At the M06-SX level, trigonal Ca<sub>3</sub>OTe<sub>2</sub> in #164 shows an electron effective mass of 0.33 mₑ. At the MGGAC level, orthorhombic CaZn<sub>2</sub>O<sub>3</sub> in #71 shows an electron effective mass of 0.31 mₑ. At the PBEsol level, vacancy-ordered double perovskite Rb2SeBr6 in Fm-3m shows an electron effective mass of 0.33 mₑ. At the r2SCAN+rVV10 level, rhombohedral InBiSe<sub>2</sub> in #160 (under uniaxial strain of +1.5% in the [1-100] direction) shows an electron effective mass of 0.21 mₑ. At the r2SCAN+D4 level, triclinic C<sub>16</sub>H<sub>30</sub>Si<sub>2</sub> in #2 (P = 1.5 GPa) (remark: doubtful) shows an electron effective mass of 4.19 mₑ. According to HSE06+D3, CHP5O3 in Cc has an electron effective mass of 0.85 mₑ. According to HSE06, Cd2SnS3 in C2/m (C2/m order) has an electron effective mass of 0.24 mₑ. According to GAM, tetragonal InBiSb<sub>2</sub>O<sub>8</sub> in #82 has an electron effective mass of 1.41 mₑ. At the rVV10 level, triclinic C<sub>18</sub>H<sub>16</sub>N<sub>2</sub>O<sub>4</sub> in #2 ((100) biaxial strain, ε = -2%) (remark: doubtful) shows an electron effective mass of 1.94 mₑ. According to LDA, MgGa2Se4 in P-42m (on the lattice of MgIn2Se4) has an electron effective mass of 0.11 mₑ. At the HLE16 level, orthorhombic Ga<sub>6</sub>S<sub>2</sub>OSe<sub>6</sub> in #44 shows an electron effective mass of 0.35 mₑ. According to PBEsol, AuZrPO5 in C2/c has an electron effective mass of 0.76 mₑ. At the LDA level, cubic NaSrHgBi in #216 shows an electron effective mass of 0.15 mₑ. At the SCAN level, cubic Kr in #229 shows an electron effective mass of 0.53 mₑ. When Kr (solid, Fm-3m) is measured, the electron mass is 0.5 m_e (from Wannier series of methyl iodide impurity, impurity absorption spectra). At the HISS level, borazine (BNH<sub>2</sub>) (P = 1 GPa) shows an electron effective mass of 1.39 mₑ. At the r²SCAN level, trigonal Cd<sub>7</sub>BeS<sub>6</sub>Se<sub>2</sub> in #156 (+2% equibiaxial strain in (11-20), other strain components zero) shows an electron effective mass of 0.16 mₑ. According to rev-vdW-DF2, rhombohedral CaBr<sub>2</sub> in #166 (same cell size and shape as SrBr<sub>2</sub>) has an electron effective mass of 0.37 mₑ. According to r²SCAN, Pb5Se4Te in P63/mmc has an electron effective mass of 0.23 mₑ. According to PBEsol, orthorhombic BaBF<sub>5</sub> in #31 ((001) biaxial strain, ε = +0.5%) has an electron effective mass of 0.57 mₑ. At the PBEsol level, RbAuCl4 in P21/c (lattice parameters set to KAuCl4 values) shows an electron effective mass of 0.85 mₑ. At the rev-vdW-DF2 level, monoclinic SbGaCl<sub>6</sub> in #5 shows an electron effective mass of 1.36 mₑ. At the HSE06+D3(BJ) level, monoclinic C<sub>13</sub>H<sub>10</sub>N<sub>4</sub>O<sub>5</sub> in #5 (remark: doubtful: the k-points may have missed a band edge, or a crossing of bands) shows an electron effective mass of 3.57 mₑ. At the r2SCAN+D3(BJ) level, orthorhombic CO<sub>2</sub> in #60 (P = 1 GPa) shows an electron effective mass of 0.72 mₑ. According to HSE06, tetragonal Cd<sub>2</sub>Zn<sub>3</sub>Se<sub>5</sub> in #119 (+3.6% equibiaxial strain in (001), other strain components zero) has an electron effective mass of 0.11 mₑ.